compound & symmetry & system & method & remark & specific surface energy [J/m^2] \\
\hline
Hf$_5$Rh$_4$Cu (110) & P4/mmm & t$_{film}$ = 4.6 Å & GGA-PBEsol & - & 1.8 \\
americium oxychloride (101) & P4/nmm & t$_{film}$ = 6.8 Å & HSE & doubtful: it includes the strain energy of another functional's geometry & 0.8 \\